DFT results

Calculations on the (100) facet of SnTiSr2O6 (P4/mbm) (8.5 Å film) with r²SCAN yield an ionization energy of 6.43 eV.
Calculations on MoN (P63/mmc) with r²SCAN yield a density of states within about 0.4 eV of the Fermi level of 0.384 states/eV per atom.
With PBE+D3(BJ), we obtain for SbI3Cl3F5 (P1) a calculated band gap of 1.40 eV.
Calculations on the (100) facet of C11b Al2Fe (7.4 Å film) with PBE (remark: doubtful) yield a work function of 4.18 eV.